First-principles data

[r2SCAN+rVV10] Te4Th [P4/nbm, #125]: shear elastic modulus = 16 GPa, Young's modulus = 41 GPa
[DFT-r2SCAN] AgSe2Tb [Pnma, #62]: shear elastic modulus = 23 GPa, Young's modulus = 60 GPa
[DFT-r2SCAN] BaBi2O6 [P-31m, #162]: shear elastic modulus = 32 GPa, Young's modulus = 84 GPa
[r2SCAN+rVV10] AgO13Ta3V2 [P1, #1]: shear elastic modulus = 46 GPa, Young's modulus = 115 GPa
[DFT (LDA)] fluorite-type NiSi2: shear elastic modulus = 55 GPa, Young's modulus = 148 GPa
[r2SCAN+rVV10] Cs2Cd3S4 [Pnma]: shear elastic modulus = 14 GPa, Young's modulus = 35 GPa
[DFT-r2SCAN] Cd2GaGe2InN6 [Pna2_1, #33]: shear elastic modulus = 77 GPa, Young's modulus = 200 GPa
[DFT-r2SCAN] Ta2FeNiGe2 [Pmn21]: shear elastic modulus = 84 GPa, Young's modulus = 222 GPa
[DFT-r2SCAN] Cu2Se3SrZn [Pnma, #62]: shear elastic modulus = 15 GPa, Young's modulus = 40 GPa
[DFT-r2SCAN] Bi4Ni6O19 [I23]: shear elastic modulus = 77 GPa, Young's modulus = 197 GPa
[DFT-r2SCAN] BiCaO6VZn [P2_1/m, #11]: shear elastic modulus = 32 GPa, Young's modulus = 86 GPa
[DFT-r2SCAN] LiAl7O2N6 [P-3m1]: shear elastic modulus = 105 GPa, Young's modulus = 263 GPa